formula & space group & system & method & ionization potential [eV] \\
\hline
BaCrF$_6$ & C2/m & (11-1)-oriented surface, 2 F termination above BaCrF$_2$, from the bulk band edges & HSE06 & 9.59 \\
Ca$_3$Zr$_2$O$_7$ & Cmcm & (511)-oriented surface, 5 O termination above 2 O, from the bulk band edges & HSE06 & 6.74 \\
Ca$_3$V$_2$O$_8$ & C2/m & (201)-oriented surface, O termination above 2 O, from the bulk band edges & r2SCAN & 7.24 \\
Ba$_4$ZrO$_6$ & R-3c & (01-12)-oriented surface, half a plane of Ba termination above O, from the bulk band edges & HSE06 & 3.68 \\
LaTa3O9 & Pnma & (010) surface, ending in half a plane of LaO3 over 2 O, from the bulk band edges & HSE06 & 7.32 \\
NaY3SiS7 & P63 & (11-20) surface, ending in half a plane of Na2Si2S2 over 2 S, from the bulk band edges & r2SCAN & 5.92 \\
Y3WO7 & C2221 & (001) surface, ending in Y2O3 over 2 O, from the bulk band edges & HSE06 & 2.91 \\
HfVF6 & C2/m & (100) surface, ending in half a plane of F over 2 F and HfV, from the bulk band edges & HSE06 & 5.97 \\